Calculated properties

formula, system, method, remark, E_f [eV]
arsenic trioxide, "neutral V_O defect (site 1 of 3) in a sheet, O-rich limit, 20-atom supercell", BLYP, doubtful: it includes the strain energy of another functional's geometry, 2.6